Computed values

When a neutral Sn vacancy in SnGe5C2 (P1) (32-atom cell, from the pure elements) is calculated with LDA (remark: doubtful: it includes the strain energy of another functional's geometry), the formation energy is 2.96 eV.

When VMo2 (P21/m) is calculated with r2SCAN, the cell length a is 2.708 Å, the b is 4.370 Å, the length of lattice vector c is 7.506 Å, the density is 9.078 g cm⁻³, the mean nearest-neighbour (NN) spacing is 2.600 Å and the conventional-cell β is 90.42 degrees.

When substitutional aluminum on the gallium site in Y3NiIn2Ga3 (P31m) (1 in 9) is calculated with HISS, the average DOS within approximately ±0.4 eV of the Fermi level is 0.275 states/eV per atom.

When the (101) surface plane of RbCaF3 (P4/mbm) (14.5 Å film) is calculated with r2SCAN+D3(BJ)-ATM, the E_surf is 0.81 J m⁻².

We ran r2SCAN on Al2AsN (Cm) (remark: doubtful) and found that its hole effective mass (harmonic mean over directions) is 0.622 m0.

When GeSSe (Pmm2) is calculated with HSE06+D3, the calculated direct band gap is 1.144 eV.

When SnGePb5Si (P222) is calculated with PBEsol, the V/N is 34.9 A^3/atom.

We ran PBEsol on the (110) surface plane of Cs2NaTiF6 (Fm-3m) (6.2 Å film) and found that its magnetic moment per atom is 0.10 μB per atom.

When substitutional copper on the magnesium site in Mg2InSbN4 (Pmn21) (1 in 8) is calculated with PBEsol+D3, the net spin magnetic moment per cell is 1 Bohr magnetons and the largest local spin magnetic moment μ_spin is 0.453 Bohr magnetons.

We ran r2SCAN on a neutral vacant copper site (site 2 of 2) in Ag3Cu4 (R3) (28-atom cell, Ag-rich) and found that its formation energy is 0.98 eV.

When a neutral Si-on-Ge antisite in Ti5Ge2Si (Fmmm) (32-atom cell, from the pure elements) is calculated with HSE06 (remark: doubtful: it includes the strain energy of another functional's geometry), the formation energy is -0.29 eV.

We ran vdW-DF-C09 on the (010) surface plane of LaY2ScO6 (Cm) (5.6 Å film) and found that its calculated direct band gap is 3.037 eV.

When the (11-20) surface plane of ZnAlPS (R3m) (5.7 Å film) is calculated with LDA, the conduction band minimum below the vacuum level is 4.68 eV.

We ran PBEsol on a slab model of the (110) surface of MnPt2Al (about 12 Å thick, with Ga for the outermost Al) and found that its mean nearest-neighbour (NN) spacing is 2.597 Å, its out-of-plane distance between the outermost atoms is 10.84 Å and its distance from a substituted site to the nearest host atom in the film is 2.580 Å.

We ran r2SCAN on a neutral vacant tellurium site in IrPd2Te6 (P-31m) (27-atom cell) and found that its mean outward relaxation of the nearest neighbours around the defect is 0.093 Å and its maximum host-atom displacement is 0.124 Å.

When Sc2V3O8 (C2/m) is calculated with PBEsol, the lowest zone-center optical phonon frequency (negative if imaginary) is 137.8 cm^-1.